Calculated properties

Li + Na system (two neutral atoms in free space), collision: head-on, energy: CM frame, electronic state: lowest found by scalar-relativistic PBE0 (remark: not checked against measurements) -> minimum internuclear distance at a collision energy of 1 eV 1.761 Å, minimum internuclear distance at a collision energy of 3 eV 1.414 Å, minimum internuclear distance at a collision energy of 10 eV 1.045 Å, minimum internuclear distance at a collision energy of 30 eV 0.794 Å, minimum internuclear distance at a collision energy of 100 eV 0.552 Å, minimum internuclear distance at a collision energy of 300 eV 0.3318 Å
an isolated pair of neutral Br and Zr atoms, lowest electronic state found, head-on collision, by centre-of-mass energy by scalar-relativistic MP2 (remark: not checked against measurements) -> minimum internuclear distance at a collision energy of 3 eV 1.790 Å, minimum internuclear distance at a collision energy of 10 eV 1.640 Å, minimum internuclear distance at a collision energy of 30 eV 1.431 Å, minimum internuclear distance at a collision energy of 100 eV 1.145 Å, minimum internuclear distance at a collision energy of 300 eV 0.878 Å, minimum internuclear distance at a collision energy of 1000 eV 0.627 Å
Sc + Ga system (two neutral atoms in free space), collision: head-on, energy: CM frame, electronic state: lowest found by scalar-relativistic r2SCAN (remark: not checked against measurements) -> minimum internuclear distance at a collision energy of 1 eV 1.948 Å, minimum internuclear distance at a collision energy of 3 eV 1.793 Å, minimum internuclear distance at a collision energy of 10 eV 1.532 Å, minimum internuclear distance at a collision energy of 30 eV 1.271 Å, minimum internuclear distance at a collision energy of 100 eV 0.990 Å, minimum internuclear distance at a collision energy of 300 eV 0.738 Å
Ne + Os system (two neutral atoms in free space), collision: head-on, energy: CM frame, electronic state: lowest found by scalar-relativistic r2SCAN (remark: not checked against measurements; lacks spin-orbit coupling, which matters here) -> minimum internuclear distance at a collision energy of 1 eV 2.040 Å, minimum internuclear distance at a collision energy of 3 eV 1.767 Å, minimum internuclear distance at a collision energy of 10 eV 1.470 Å, minimum internuclear distance at a collision energy of 30 eV 1.218 Å, minimum internuclear distance at a collision energy of 100 eV 0.954 Å
an isolated pair of neutral K and Te atoms, lowest electronic state found, head-on collision, by centre-of-mass energy by scalar-relativistic ωB97M-V (remark: not checked against measurements) -> minimum internuclear distance at a collision energy of 1 eV 2.190 Å, minimum internuclear distance at a collision energy of 3 eV 2.047 Å, minimum internuclear distance at a collision energy of 10 eV 1.780 Å, minimum internuclear distance at a collision energy of 30 eV 1.476 Å, minimum internuclear distance at a collision energy of 100 eV 1.155 Å, minimum internuclear distance at a collision energy of 300 eV 0.861 Å
Al + Se system (two neutral atoms in free space), collision: head-on, energy: CM frame, electronic state: lowest found by scalar-relativistic CCSD(T) (remark: not checked against measurements) -> minimum internuclear distance at a collision energy of 1 eV 1.664 Å, minimum internuclear distance at a collision energy of 3 eV 1.598 Å, minimum internuclear distance at a collision energy of 10 eV 1.447 Å, minimum internuclear distance at a collision energy of 30 eV 1.226 Å, minimum internuclear distance at a collision energy of 100 eV 0.931 Å, minimum internuclear distance at a collision energy of 300 eV 0.700 Å
Ti + Y system (two neutral atoms in free space), collision: head-on, energy: CM frame, electronic state: lowest found by scalar-relativistic CCSD(T) (remark: not checked against measurements; less sure, as one determinant describes the pair poorly) -> minimum internuclear distance at a collision energy of 1 eV 1.936 Å, minimum internuclear distance at a collision energy of 3 eV 1.758 Å
I + Hg system (two neutral atoms in free space), collision: head-on, energy: CM frame, electronic state: lowest found by scalar-relativistic Hartree-Fock (remark: not checked against measurements) -> minimum internuclear distance at a collision energy of 1 eV 2.284 Å, minimum internuclear distance at a collision energy of 3 eV 2.112 Å, minimum internuclear distance at a collision energy of 10 eV 1.860 Å, minimum internuclear distance at a collision energy of 30 eV 1.595 Å, minimum internuclear distance at a collision energy of 100 eV 1.300 Å, minimum internuclear distance at a collision energy of 300 eV 1.047 Å
Ar + Mo system (two neutral atoms in free space), collision: head-on, energy: CM frame, electronic state: lowest found by scalar-relativistic CCSD(T) (remark: not checked against measurements) -> minimum internuclear distance at a collision energy of 1000 eV 0.557 Å, minimum internuclear distance at a collision energy of 3000 eV 0.381 Å
an isolated pair of neutral As and Re atoms, lowest electronic state found, head-on collision, by centre-of-mass energy by scalar-relativistic Hartree-Fock (remark: not checked against measurements) -> minimum internuclear distance at a collision energy of 1000 eV 0.671 Å, minimum internuclear distance at a collision energy of 3000 eV 0.4967 Å
Mg + Br system (two neutral atoms in free space), collision: head-on, energy: CM frame, electronic state: lowest found by scalar-relativistic CCSD(T) (remark: not checked against measurements) -> minimum internuclear distance at a collision energy of 3000 eV 0.3121 Å
an isolated pair of neutral He and Lu atoms, lowest electronic state found, head-on collision, by centre-of-mass energy by scalar-relativistic ωB97M-V (remark: not checked against measurements) -> minimum internuclear distance at a collision energy of 1 eV 1.816 Å, minimum internuclear distance at a collision energy of 3 eV 1.508 Å, minimum internuclear distance at a collision energy of 10 eV 1.208 Å, minimum internuclear distance at a collision energy of 30 eV 0.934 Å, minimum internuclear distance at a collision energy of 100 eV 0.660 Å, minimum internuclear distance at a collision energy of 300 eV 0.4656 Å
an isolated pair of neutral B and Pd atoms, lowest electronic state found, head-on collision, by centre-of-mass energy by scalar-relativistic ωB97M-V (remark: not checked against measurements) -> minimum internuclear distance at a collision energy of 1 eV 1.341 Å, minimum internuclear distance at a collision energy of 3 eV 1.282 Å, minimum internuclear distance at a collision energy of 10 eV 1.156 Å, minimum internuclear distance at a collision energy of 30 eV 0.991 Å, minimum internuclear distance at a collision energy of 100 eV 0.787 Å, minimum internuclear distance at a collision energy of 300 eV 0.589 Å
an isolated pair of neutral S and Ar atoms, lowest electronic state found, head-on collision, by centre-of-mass energy by scalar-relativistic r2SCAN (remark: not checked against measurements) -> minimum internuclear distance at a collision energy of 1000 eV 0.4397 Å, minimum internuclear distance at a collision energy of 3000 eV 0.2779 Å
In + Hg system (two neutral atoms in free space), collision: head-on, energy: CM frame, electronic state: lowest found by scalar-relativistic Hartree-Fock (remark: not checked against measurements) -> minimum internuclear distance at a collision energy of 1000 eV 0.766 Å, minimum internuclear distance at a collision energy of 3000 eV 0.562 Å
Lu + Au system (two neutral atoms in free space), collision: head-on, energy: CM frame, electronic state: lowest found by scalar-relativistic r2SCAN (remark: not checked against measurements) -> minimum internuclear distance at a collision energy of 1000 eV 0.764 Å, minimum internuclear distance at a collision energy of 3000 eV 0.581 Å
an isolated pair of neutral O and Rh atoms, lowest electronic state found, head-on collision, by centre-of-mass energy by scalar-relativistic PBE0 (remark: not checked against measurements) -> minimum internuclear distance at a collision energy of 1000 eV 0.4462 Å, minimum internuclear distance at a collision energy of 3000 eV 0.2908 Å
an isolated pair of neutral K and Cu atoms, lowest electronic state found, head-on collision, by centre-of-mass energy by scalar-relativistic MP2 (remark: not checked against measurements) -> minimum internuclear distance at a collision energy of 1 eV 1.871 Å, minimum internuclear distance at a collision energy of 3 eV 1.687 Å, minimum internuclear distance at a collision energy of 10 eV 1.431 Å, minimum internuclear distance at a collision energy of 30 eV 1.194 Å, minimum internuclear distance at a collision energy of 100 eV 0.926 Å, minimum internuclear distance at a collision energy of 300 eV 0.704 Å
Ca + Co system (two neutral atoms in free space), collision: head-on, energy: CM frame, electronic state: lowest found by scalar-relativistic PBE0 (remark: not checked against measurements) -> minimum internuclear distance at a collision energy of 1 eV 1.759 Å, minimum internuclear distance at a collision energy of 3 eV 1.562 Å, minimum internuclear distance at a collision energy of 10 eV 1.332 Å, minimum internuclear distance at a collision energy of 30 eV 1.131 Å, minimum internuclear distance at a collision energy of 100 eV 0.893 Å, minimum internuclear distance at a collision energy of 300 eV 0.693 Å
Mn + Fe system (two neutral atoms in free space), collision: head-on, energy: CM frame, electronic state: lowest found by scalar-relativistic Hartree-Fock (remark: not checked against measurements) -> minimum internuclear distance at a collision energy of 3 eV 2.069 Å, minimum internuclear distance at a collision energy of 10 eV 1.603 Å, minimum internuclear distance at a collision energy of 30 eV 1.212 Å, minimum internuclear distance at a collision energy of 100 eV 0.912 Å, minimum internuclear distance at a collision energy of 300 eV 0.700 Å, minimum internuclear distance at a collision energy of 1000 eV 0.513 Å
Rb + Sn system (two neutral atoms in free space), collision: head-on, energy: CM frame, electronic state: lowest found by scalar-relativistic LDA (remark: not checked against measurements) -> minimum internuclear distance at a collision energy of 1000 eV 0.686 Å, minimum internuclear distance at a collision energy of 3000 eV 0.4816 Å
an isolated pair of neutral Se and W atoms, lowest electronic state found, head-on collision, by centre-of-mass energy by scalar-relativistic LDA (remark: not checked against measurements; lacks spin-orbit coupling, which matters here) -> minimum internuclear distance at a collision energy of 1 eV 1.711 Å, minimum internuclear distance at a collision energy of 3 eV 1.667 Å, minimum internuclear distance at a collision energy of 10 eV 1.558 Å, minimum internuclear distance at a collision energy of 30 eV 1.388 Å, minimum internuclear distance at a collision energy of 100 eV 1.141 Å, minimum internuclear distance at a collision energy of 300 eV 0.904 Å
Ni + Tc system (two neutral atoms in free space), collision: head-on, energy: CM frame, electronic state: lowest found by scalar-relativistic CCSD(T) (remark: not checked against measurements; less sure, as one determinant describes the pair poorly) -> minimum internuclear distance at a collision energy of 1 eV 1.717 Å, minimum internuclear distance at a collision energy of 3 eV 1.632 Å, minimum internuclear distance at a collision energy of 10 eV 1.457 Å, minimum internuclear distance at a collision energy of 30 eV 1.253 Å, minimum internuclear distance at a collision energy of 100 eV 1.017 Å, minimum internuclear distance at a collision energy of 300 eV 0.805 Å
Ir + Pt system (two neutral atoms in free space), collision: head-on, energy: CM frame, electronic state: lowest found by scalar-relativistic r2SCAN (remark: not checked against measurements; lacks spin-orbit coupling, which matters here) -> minimum internuclear distance at a collision energy of 1 eV 1.829 Å, minimum internuclear distance at a collision energy of 3 eV 1.770 Å, minimum internuclear distance at a collision energy of 10 eV 1.647 Å, minimum internuclear distance at a collision energy of 30 eV 1.472 Å, minimum internuclear distance at a collision energy of 100 eV 1.236 Å, minimum internuclear distance at a collision energy of 300 eV 1.011 Å
He + Mg system (two neutral atoms in free space), collision: head-on, energy: CM frame, electronic state: lowest found by scalar-relativistic PBE0 (remark: not checked against measurements) -> minimum internuclear distance at a collision energy of 1000 eV 0.1528 Å, minimum internuclear distance at a collision energy of 3000 eV 0.0742 Å
Br + Nb system (two neutral atoms in free space), collision: head-on, energy: CM frame, electronic state: lowest found by scalar-relativistic PBE0 (remark: not checked against measurements) -> minimum internuclear distance at a collision energy of 1 eV 1.857 Å, minimum internuclear distance at a collision energy of 3 eV 1.788 Å, minimum internuclear distance at a collision energy of 10 eV 1.631 Å, minimum internuclear distance at a collision energy of 30 eV 1.418 Å, minimum internuclear distance at a collision energy of 100 eV 1.142 Å, minimum internuclear distance at a collision energy of 300 eV 0.881 Å
an isolated pair of neutral Al and Nb atoms, lowest electronic state found, head-on collision, by centre-of-mass energy by scalar-relativistic LDA (remark: not checked against measurements) -> minimum internuclear distance at a collision energy of 1 eV 1.829 Å, minimum internuclear distance at a collision energy of 3 eV 1.714 Å, minimum internuclear distance at a collision energy of 10 eV 1.512 Å, minimum internuclear distance at a collision energy of 30 eV 1.275 Å, minimum internuclear distance at a collision energy of 100 eV 1.004 Å, minimum internuclear distance at a collision energy of 300 eV 0.737 Å
an isolated pair of neutral Sc and Bi atoms, lowest electronic state found, head-on collision, by centre-of-mass energy by scalar-relativistic r2SCAN (remark: not checked against measurements; lacks spin-orbit coupling, which matters here) -> minimum internuclear distance at a collision energy of 1 eV 2.067 Å, minimum internuclear distance at a collision energy of 3 eV 1.964 Å, minimum internuclear distance at a collision energy of 10 eV 1.757 Å, minimum internuclear distance at a collision energy of 30 eV 1.492 Å, minimum internuclear distance at a collision energy of 100 eV 1.181 Å
O + Nb system (two neutral atoms in free space), collision: head-on, energy: CM frame, electronic state: lowest found by scalar-relativistic ωB97M-V (remark: not checked against measurements) -> minimum internuclear distance at a collision energy of 1000 eV 0.4348 Å, minimum internuclear distance at a collision energy of 3000 eV 0.2836 Å
an isolated pair of neutral Te and La atoms, lowest electronic state found, head-on collision, by centre-of-mass energy by scalar-relativistic Hartree-Fock (remark: not checked against measurements) -> minimum internuclear distance at a collision energy of 1 eV 2.252 Å, minimum internuclear distance at a collision energy of 3 eV 2.162 Å, minimum internuclear distance at a collision energy of 10 eV 1.964 Å, minimum internuclear distance at a collision energy of 30 eV 1.692 Å, minimum internuclear distance at a collision energy of 100 eV 1.340 Å, minimum internuclear distance at a collision energy of 300 eV 1.032 Å
Cl + Fe system (two neutral atoms in free space), collision: head-on, energy: CM frame, electronic state: lowest found by scalar-relativistic LDA (remark: not checked against measurements) -> minimum internuclear distance at a collision energy of 1 eV 1.499 Å, minimum internuclear distance at a collision energy of 3 eV 1.445 Å, minimum internuclear distance at a collision energy of 10 eV 1.318 Å, minimum internuclear distance at a collision energy of 30 eV 1.132 Å, minimum internuclear distance at a collision energy of 100 eV 0.882 Å, minimum internuclear distance at a collision energy of 300 eV 0.687 Å
an isolated pair of neutral N and Cl atoms, lowest electronic state found, head-on collision, by centre-of-mass energy by scalar-relativistic ωB97M-V (remark: not checked against measurements) -> minimum internuclear distance at a collision energy of 1000 eV 0.3229 Å, minimum internuclear distance at a collision energy of 3000 eV 0.1929 Å